DFT results

rev-vdW-DF2 run on (101) surface of α-cristobalite SiO₂ with 4.9 Q³ silanols/nm², band of the Si-O stretch of OH bonded to Si (mixed with the motion of the slab's own bonds; one mode per cell) at the reacting site after the step O-H* + Hf(OMe)4 → O-Hf(OMe)3* + MeOH, cell area 1.6 nm² (remark: not checked against measurements; the product may have lower forms) finished: IR intensity per cell with the field normal to the surface = 40 km/mol
r²SCAN run on W impurity at the hcp Ru (11-22)[1-100] symmetric tilt GB, sitting substitutionally on Ru positions, solute excess counted as 1.06 solute atoms per nm² finished: minimum W-Ru distance = 2.66 Å, Q_Bader of solute W = 0.89 e, dilation normal to the GB plane relative to the clean GB = 0.01 Å
optB88-vdW//r²SCAN+rVV10 run on Mo(110) (clean surface), reaction HfCl4 → HfCl4* (between the inhibitors) at a full inhibitor layer of trimethoxy(propyl)silane (bound by Si(nPr)(OMe)3 → SiC5H13O2* + CH2O* + ½ H2; 2.0 per nm²), 1.54 nm² supercell (remark: not checked against measurements; the inhibitors move aside, over an unknown barrier) finished: adsorbed-product state energy with respect to the isolated reactants = -1.78 eV
r²SCAN on r²SCAN+rVV10 geometries run on hydroxylated m-ZrO₂(-111) slab with 4.5 bridge-bonded OH per nm² of surface, O atom (bonded to Mo; accepting an H bond from O) of intact adsorbed MoO2Cl2, at a coverage of 0.75/nm² (remark: a bond of the surface opens) finished: atoms-in-molecules (AIM) charge on O in the ground state = -0.82 e, atoms-in-molecules (AIM) charge on O with the core vacancy present and its charge counted = -0.57 e, increase in the adsorbate's Bader electron population with the core hole (an overestimate of the charge transfer) = 0.35